First-principles data

gas-phase reaction MoCl4 + H2 → MoHCl3 + HCl; transition-state theory on ωB97M(2)//PBE0-D3(BJ) (remark: not checked against measurements; oxidative addition wasn't searched); base-10 logarithm of the per-molecule reaction rate in s⁻¹ at 200 °C and p(co-reactant) = 100 Pa: -9.9; base-10 logarithm of the per-molecule reaction rate in s⁻¹ at 300 °C and p(co-reactant) = 100 Pa: -7.3; base-10 logarithm of the per-molecule reaction rate in s⁻¹ at 400 °C and p(co-reactant) = 100 Pa: -5.5
gas-phase reaction AlH3 + HF → AlH2F + H2; transition-state theory on PBE0-D3(BJ) (remark: not checked against measurements; the reactants first form a complex; the barrier from the reactants' complex may be much higher); base-10 logarithm of the per-molecule reaction rate in s⁻¹ at 400 °C and p(co-reactant) = 100 Pa: 6.8
gas-phase reaction Mo(NMe2)4 + H2O → Mo(NMe2)3(OH) + HNMe2; transition-state theory on CCSD(T)//PBE0-D3(BJ) (remark: not checked against measurements; the barrier from the reactants' complex may be much higher); base-10 logarithm of the per-molecule reaction rate in s⁻¹ at 200 °C and p(co-reactant) = 100 Pa: 1.4; base-10 logarithm of the per-molecule reaction rate in s⁻¹ at 300 °C and p(co-reactant) = 100 Pa: 1.6; base-10 logarithm of the per-molecule reaction rate in s⁻¹ at 400 °C and p(co-reactant) = 100 Pa: 1.8
the gas-phase reaction Rh(hfac)(CO)2 + H2 → RhH(CO)2 + Hhfac, hfac: hexafluoroacetylacetonato; transition-state theory on PBE0-D3(BJ) (remark: not checked against measurements; the saddle lies below the separated products; oxidative addition wasn't searched); base-10 logarithm of the per-molecule reaction rate in s⁻¹ at 200 °C and p(co-reactant) = 100 Pa: -5.6; base-10 logarithm of the per-molecule reaction rate in s⁻¹ at 300 °C and p(co-reactant) = 100 Pa: -3.8; base-10 logarithm of the per-molecule reaction rate in s⁻¹ at 400 °C and p(co-reactant) = 100 Pa: -2.6
gas-phase reaction InI3 + H2S → InI2(SH) + HI; transition-state theory on r2SCAN-D4//PBE0-D3(BJ) (remark: not checked against measurements; the saddle lies below the separated products; the barrier from the reactants' complex may be much higher); base-10 logarithm of the per-molecule reaction rate in s⁻¹ at 200 °C and p(co-reactant) = 100 Pa: 0.0; base-10 logarithm of the per-molecule reaction rate in s⁻¹ at 300 °C and p(co-reactant) = 100 Pa: 0.5; base-10 logarithm of the per-molecule reaction rate in s⁻¹ at 400 °C and p(co-reactant) = 100 Pa: 0.9
the gas-phase reaction CoCp(C2H4)2 + NH3 → Co(NH2)(C2H4)2 + CpH; transition-state theory on r2SCAN-D4//ωB97M-V (remark: not checked against measurements; the products need a change of spin; the barrier from the reactants' complex may be much higher); base-10 logarithm of the per-molecule reaction rate in s⁻¹ at 200 °C and p(co-reactant) = 100 Pa: -18.9; base-10 logarithm of the per-molecule reaction rate in s⁻¹ at 300 °C and p(co-reactant) = 100 Pa: -15.0; base-10 logarithm of the per-molecule reaction rate in s⁻¹ at 400 °C and p(co-reactant) = 100 Pa: -12.2
gas-phase reaction VMe4 + NH3 → VMe3(NH2) + CH4; transition-state theory on ωB97M-V//PBE0-D3(BJ) (remark: not checked against measurements; the barrier from the reactants' complex may be much higher); base-10 logarithm of the per-molecule reaction rate in s⁻¹ at 200 °C and p(co-reactant) = 100 Pa: -6.1; base-10 logarithm of the per-molecule reaction rate in s⁻¹ at 300 °C and p(co-reactant) = 100 Pa: -4.7; base-10 logarithm of the per-molecule reaction rate in s⁻¹ at 400 °C and p(co-reactant) = 100 Pa: -3.6
gas-phase reaction SiH2(NMe2)2 + NH3 → SiH(NH2)(NMe2)2 + H2; transition-state theory on ωB97M(2)//PBE0-D3(BJ) (remark: not checked against measurements; the barrier from the reactants' complex may be much higher); base-10 logarithm of the per-molecule reaction rate in s⁻¹ at 200 °C and p(co-reactant) = 100 Pa: -14.8; base-10 logarithm of the per-molecule reaction rate in s⁻¹ at 300 °C and p(co-reactant) = 100 Pa: -11.9; base-10 logarithm of the per-molecule reaction rate in s⁻¹ at 400 °C and p(co-reactant) = 100 Pa: -9.9
gas-phase reaction La(OtBu)3 + NH3 → La(NH2)(OtBu)2 + tBuOH; transition-state theory on PBE0-D3(BJ) (remark: not checked against measurements; the saddle lies below the separated products; the reactants first form a complex; the barrier from the reactants' complex may be much higher); base-10 logarithm of the per-molecule reaction rate in s⁻¹ at 200 °C and p(co-reactant) = 100 Pa: -0.4; base-10 logarithm of the per-molecule reaction rate in s⁻¹ at 300 °C and p(co-reactant) = 100 Pa: 1.4; base-10 logarithm of the per-molecule reaction rate in s⁻¹ at 400 °C and p(co-reactant) = 100 Pa: 2.7
the gas-phase reaction Si(OMe)4 + NH3 → Si(NH2)(OMe)3 + MeOH; transition-state theory on PBE0-D3(BJ) (remark: not checked against measurements; the barrier from the reactants' complex may be much higher); base-10 logarithm of the per-molecule reaction rate in s⁻¹ at 200 °C and p(co-reactant) = 100 Pa: -10.2; base-10 logarithm of the per-molecule reaction rate in s⁻¹ at 300 °C and p(co-reactant) = 100 Pa: -8.0; base-10 logarithm of the per-molecule reaction rate in s⁻¹ at 400 °C and p(co-reactant) = 100 Pa: -6.4
gas-phase reaction Te(OEt)2 + H2O → Te(OH)(OEt) + EtOH; transition-state theory on r2SCAN-D4//PBE0-D3(BJ) (remark: not checked against measurements; the barrier from the reactants' complex may be much higher); base-10 logarithm of the per-molecule reaction rate in s⁻¹ at 200 °C and p(co-reactant) = 100 Pa: -2.3; base-10 logarithm of the per-molecule reaction rate in s⁻¹ at 300 °C and p(co-reactant) = 100 Pa: -1.5; base-10 logarithm of the per-molecule reaction rate in s⁻¹ at 400 °C and p(co-reactant) = 100 Pa: -0.9
gas-phase reaction B(OEt)3 + NH3 → B(NH2)(OEt)2 + EtOH; transition-state theory on r2SCAN-D4//PBE0-D3(BJ) (remark: not checked against measurements; the barrier from the reactants' complex may be much higher); base-10 logarithm of the per-molecule reaction rate in s⁻¹ at 200 °C and p(co-reactant) = 100 Pa: -8.3; base-10 logarithm of the per-molecule reaction rate in s⁻¹ at 300 °C and p(co-reactant) = 100 Pa: -6.4; base-10 logarithm of the per-molecule reaction rate in s⁻¹ at 400 °C and p(co-reactant) = 100 Pa: -5.1
the gas-phase reaction Ga(NEtMe)3 + NH3 → Ga(NH2)(NEtMe)2 + HNEtMe; transition-state theory on PBE0-D3(BJ) (remark: not checked against measurements; the saddle lies below the separated products; the reactants first form a complex; the barrier from the reactants' complex may be much higher); base-10 logarithm of the per-molecule reaction rate in s⁻¹ at 200 °C and p(co-reactant) = 100 Pa: 3.3; base-10 logarithm of the per-molecule reaction rate in s⁻¹ at 300 °C and p(co-reactant) = 100 Pa: 3.0; base-10 logarithm of the per-molecule reaction rate in s⁻¹ at 400 °C and p(co-reactant) = 100 Pa: 2.8
gas-phase reaction IrH(PF3)4 + NH3 → Ir(NH2)(PF3)4 + H2; transition-state theory on r2SCAN-D4//PBE0-D3(BJ) (remark: not checked against measurements; a lower saddle may have been missed; the barrier from the reactants' complex may be much higher); base-10 logarithm of the per-molecule reaction rate in s⁻¹ at 200 °C and p(co-reactant) = 100 Pa: -31.2; base-10 logarithm of the per-molecule reaction rate in s⁻¹ at 300 °C and p(co-reactant) = 100 Pa: -25.0; base-10 logarithm of the per-molecule reaction rate in s⁻¹ at 400 °C and p(co-reactant) = 100 Pa: -20.6
the gas-phase reaction Al(OiPr)3 + NH3 → Al(NH2)(OiPr)2 + iPrOH; transition-state theory on ωB97M-V//PBE0-D3(BJ) (remark: not checked against measurements; the saddle lies below the separated products; the reactants first form a complex; the barrier from the reactants' complex may be much higher); base-10 logarithm of the per-molecule reaction rate in s⁻¹ at 200 °C and p(co-reactant) = 100 Pa: 4.8; base-10 logarithm of the per-molecule reaction rate in s⁻¹ at 300 °C and p(co-reactant) = 100 Pa: 5.1; base-10 logarithm of the per-molecule reaction rate in s⁻¹ at 400 °C and p(co-reactant) = 100 Pa: 4.8
gas-phase reaction WF5 + NH3 → WF4(NH2) + HF; transition-state theory on ωB97M(2)//ωB97M-V (remark: not checked against measurements; the reactants first form a complex; the barrier from the reactants' complex may be much higher); base-10 logarithm of the per-molecule reaction rate in s⁻¹ at 200 °C and p(co-reactant) = 100 Pa: 2.9; base-10 logarithm of the per-molecule reaction rate in s⁻¹ at 300 °C and p(co-reactant) = 100 Pa: 2.7; base-10 logarithm of the per-molecule reaction rate in s⁻¹ at 400 °C and p(co-reactant) = 100 Pa: 2.6
gas-phase reaction Ti(OtBu)4 + H2 → TiH(OtBu)3 + tBuOH; transition-state theory on ωB97M(2)//PBE0-D3(BJ) (remark: not checked against measurements); base-10 logarithm of the per-molecule reaction rate in s⁻¹ at 200 °C and p(co-reactant) = 100 Pa: -13.5; base-10 logarithm of the per-molecule reaction rate in s⁻¹ at 300 °C and p(co-reactant) = 100 Pa: -10.6; base-10 logarithm of the per-molecule reaction rate in s⁻¹ at 400 °C and p(co-reactant) = 100 Pa: -8.5
gas-phase reaction SbEt3 + H2O → SbEt2(OH) + C2H6; transition-state theory on PBE0-D3(BJ) (remark: not checked against measurements; the barrier from the reactants' complex may be much higher); base-10 logarithm of the per-molecule reaction rate in s⁻¹ at 200 °C and p(co-reactant) = 100 Pa: -16.8; base-10 logarithm of the per-molecule reaction rate in s⁻¹ at 300 °C and p(co-reactant) = 100 Pa: -13.3; base-10 logarithm of the per-molecule reaction rate in s⁻¹ at 400 °C and p(co-reactant) = 100 Pa: -10.9
gas-phase reaction Ga(NEtMe)3 + H2S → Ga(NEtMe)2(SH) + HNEtMe; transition-state theory on ωB97M-V//PBE0-D3(BJ) (remark: not checked against measurements; the reactants first form a complex; the barrier from the reactants' complex may be much higher); base-10 logarithm of the per-molecule reaction rate in s⁻¹ at 200 °C and p(co-reactant) = 100 Pa: 1.7; base-10 logarithm of the per-molecule reaction rate in s⁻¹ at 300 °C and p(co-reactant) = 100 Pa: 1.6; base-10 logarithm of the per-molecule reaction rate in s⁻¹ at 400 °C and p(co-reactant) = 100 Pa: 1.6
the gas-phase reaction BBr3 + H2S → BBr2(SH) + HBr; transition-state theory on ωB97M-V//PBE0-D3(BJ) (remark: not checked against measurements; the barrier from the reactants' complex may be much higher); base-10 logarithm of the per-molecule reaction rate in s⁻¹ at 200 °C and p(co-reactant) = 100 Pa: -5.6; base-10 logarithm of the per-molecule reaction rate in s⁻¹ at 300 °C and p(co-reactant) = 100 Pa: -4.1; base-10 logarithm of the per-molecule reaction rate in s⁻¹ at 400 °C and p(co-reactant) = 100 Pa: -3.0
the gas-phase reaction InMe2(dmp) + HF → InMeF(dmp) + CH4, dmp: 3-dimethylaminopropyl; transition-state theory on ωB97M(2)//PBE0-D3(BJ) (remark: not checked against measurements; the barrier from the reactants' complex may be much higher); base-10 logarithm of the per-molecule reaction rate in s⁻¹ at 200 °C and p(co-reactant) = 100 Pa: -0.1; base-10 logarithm of the per-molecule reaction rate in s⁻¹ at 300 °C and p(co-reactant) = 100 Pa: 0.4; base-10 logarithm of the per-molecule reaction rate in s⁻¹ at 400 °C and p(co-reactant) = 100 Pa: 0.7
gas-phase reaction Co(iPr-amd)2 + HF → CoF(iPr-amd) + HiPr-amd, iPr-amd: N,N'-diisopropylacetamidinato; transition-state theory on PBE0-D3(BJ) (remark: not checked against measurements; the saddle lies below the separated products; the reactants first form a complex; the barrier from the reactants' complex may be much higher); base-10 logarithm of the per-molecule reaction rate in s⁻¹ at 200 °C and p(co-reactant) = 100 Pa: 6.5; base-10 logarithm of the per-molecule reaction rate in s⁻¹ at 300 °C and p(co-reactant) = 100 Pa: 5.7; base-10 logarithm of the per-molecule reaction rate in s⁻¹ at 400 °C and p(co-reactant) = 100 Pa: 5.1
gas-phase reaction La(OEt)3 + H2O → La(OH)(OEt)2 + EtOH; transition-state theory on ωB97M-V//PBE0-D3(BJ) (remark: not checked against measurements; the saddle lies below the separated products; the reactants first form a complex; the barrier from the reactants' complex may be much higher); base-10 logarithm of the per-molecule reaction rate in s⁻¹ at 400 °C and p(co-reactant) = 100 Pa: 6.8
the gas-phase reaction ZrEt4 + H2S → ZrEt3(SH) + C2H6; transition-state theory on ωB97M-V//PBE0-D3(BJ) (remark: not checked against measurements; the barrier from the reactants' complex may be much higher); base-10 logarithm of the per-molecule reaction rate in s⁻¹ at 200 °C and p(co-reactant) = 100 Pa: 0.2; base-10 logarithm of the per-molecule reaction rate in s⁻¹ at 300 °C and p(co-reactant) = 100 Pa: 0.4; base-10 logarithm of the per-molecule reaction rate in s⁻¹ at 400 °C and p(co-reactant) = 100 Pa: 0.6
gas-phase reaction Sn(iPr)(NMe2)3 + H2O → Sn(NMe2)3(OH) + C3H8; transition-state theory on CCSD(T)//PBE0-D3(BJ) (remark: not checked against measurements; the barrier from the reactants' complex may be much higher); base-10 logarithm of the per-molecule reaction rate in s⁻¹ at 200 °C and p(co-reactant) = 100 Pa: -14.1; base-10 logarithm of the per-molecule reaction rate in s⁻¹ at 300 °C and p(co-reactant) = 100 Pa: -11.2; base-10 logarithm of the per-molecule reaction rate in s⁻¹ at 400 °C and p(co-reactant) = 100 Pa: -9.1
gas-phase reaction GaMe2Cl + NH3 → GaMeCl(NH2) + CH4; transition-state theory on ωB97M-V//PBE0-D3(BJ) (remark: not checked against measurements; the barrier from the reactants' complex may be much higher); base-10 logarithm of the per-molecule reaction rate in s⁻¹ at 200 °C and p(co-reactant) = 100 Pa: -7.0; base-10 logarithm of the per-molecule reaction rate in s⁻¹ at 300 °C and p(co-reactant) = 100 Pa: -5.3; base-10 logarithm of the per-molecule reaction rate in s⁻¹ at 400 °C and p(co-reactant) = 100 Pa: -4.0
gas-phase reaction In(OMe)3 + H2S → In(OMe)2(SH) + MeOH; transition-state theory on PBE0-D3(BJ) (remark: not checked against measurements; the reactants first form a complex; the barrier from the reactants' complex may be much higher; at the collision or kT/h limit); base-10 logarithm of the per-molecule reaction rate in s⁻¹ at 200 °C and p(co-reactant) = 100 Pa: 6.8; base-10 logarithm of the per-molecule reaction rate in s⁻¹ at 300 °C and p(co-reactant) = 100 Pa: 6.8
gas-phase reaction Ir(EtCp)(cod) + HF → IrF(cod) + EtCpH, cod: 1,5-cyclooctadiene; transition-state theory on ωB97M(2)//PBE0-D3(BJ) (remark: not checked against measurements; the saddle lies below the separated products; the barrier from the reactants' complex may be much higher); base-10 logarithm of the per-molecule reaction rate in s⁻¹ at 200 °C and p(co-reactant) = 100 Pa: -13.8; base-10 logarithm of the per-molecule reaction rate in s⁻¹ at 300 °C and p(co-reactant) = 100 Pa: -9.7; base-10 logarithm of the per-molecule reaction rate in s⁻¹ at 400 °C and p(co-reactant) = 100 Pa: -6.8
gas-phase reaction PMe3 + NH3 → PMe2(NH2) + CH4; transition-state theory on ωB97M-V//PBE0-D3(BJ) (remark: not checked against measurements; the barrier from the reactants' complex may be much higher); base-10 logarithm of the per-molecule reaction rate in s⁻¹ at 200 °C and p(co-reactant) = 100 Pa: -28.4; base-10 logarithm of the per-molecule reaction rate in s⁻¹ at 300 °C and p(co-reactant) = 100 Pa: -22.9; base-10 logarithm of the per-molecule reaction rate in s⁻¹ at 400 °C and p(co-reactant) = 100 Pa: -18.9
gas-phase reaction Sc(OEt)3 + H2O → Sc(OH)(OEt)2 + EtOH; transition-state theory on PBE0-D3(BJ) (remark: not checked against measurements; the saddle lies below the separated products; the reactants first form a complex; the barrier from the reactants' complex may be much higher); base-10 logarithm of the per-molecule reaction rate in s⁻¹ at 400 °C and p(co-reactant) = 100 Pa: 6.7
gas-phase reaction Mg(EtCp)2 + H2O → Mg(EtCp)(OH) + EtCpH; transition-state theory on PBE0-D3(BJ) (remark: not checked against measurements; the saddle lies below the separated products; the barrier from the reactants' complex may be much higher); base-10 logarithm of the per-molecule reaction rate in s⁻¹ at 200 °C and p(co-reactant) = 100 Pa: 1.1; base-10 logarithm of the per-molecule reaction rate in s⁻¹ at 300 °C and p(co-reactant) = 100 Pa: 1.4; base-10 logarithm of the per-molecule reaction rate in s⁻¹ at 400 °C and p(co-reactant) = 100 Pa: 1.6
gas-phase reaction Sr(C5Me5)2 + NH3 → Sr(C5Me5)(NH2) + C5Me5H; transition-state theory on r2SCAN-D4//PBE0-D3(BJ) (remark: not checked against measurements; the saddle lies below the separated products; the barrier from the reactants' complex may be much higher); base-10 logarithm of the per-molecule reaction rate in s⁻¹ at 200 °C and p(co-reactant) = 100 Pa: -4.3; base-10 logarithm of the per-molecule reaction rate in s⁻¹ at 300 °C and p(co-reactant) = 100 Pa: -2.0; base-10 logarithm of the per-molecule reaction rate in s⁻¹ at 400 °C and p(co-reactant) = 100 Pa: -1.3